DFT results

HSE06 run on Ho2OsGe2 (space group C2/m, #12) (remark: 4f levels left out) finished: calculated band gap = 0.00 eV
r²SCAN run on Ni5GeB2 (space group I4/mcm, #140) finished: calculated band gap = 0.00 eV